DFT results

[r2SCAN on HSE06 geometries] monoclinic HfO2, Sc substitutional on Hf complexed with a Zr substitutional on Hf, charge 0, spin 1/2, about C1 symmetry, nucleus: O with 3 Hf at 2.03 to 2.16 Å, 2.76 Å from the atom with the most spin: quadrupole coupling eQVzz/h of ¹⁷O = -1.35 MHz, net spin on the atom (in its Voronoi cell) = 0.070 electrons